Simulation summary

CaYAuTe3 in Cmcm by DFT-LDA (remark: doubtful: it includes the strain energy of another functional's geometry) -> E_f -1.13 eV per atom
Nb₂OsNiSn₂ in No. 122 by r²SCAN+rVV10 -> E_f -0.31 eV per atom
CaPdAuZn in No. 160 by WC -> E_f -0.57 eV per atom
HfNb₂C₂ in No. 166 by DFT (PBEsol) -> E_f -0.74 eV per atom
TiMoSi2C4 in P3m1 by optB88-vdW -> E_f 0.04 eV per atom
LaPt4Zn in P-6m2 by PET-MAD-S 1.6 (machine-learned potential) -> E_f -0.87 eV per atom
Ga₅P₃Se₃ in No. 25 by SCAN+rVV10 -> E_f -0.52 eV per atom
NbWRuC in No. 187 by SevenNet-l3i5 (machine-learned potential) -> E_f -0.09 eV per atom
MgTiCu₂Ga₂ in No. 164 by PET-OMAD-S (machine-learned potential) -> E_f -0.31 eV per atom
Na₂LiAg₃C₆ in No. 155 by vdW-DF2 -> E_f 0.04 eV per atom
GaAlWO₆ in No. 163 by DFT (PBEsol) -> E_f -2.28 eV per atom
Bi₂O₂S in No. 164 by vdW-DF-cx -> E_f -1.10 eV per atom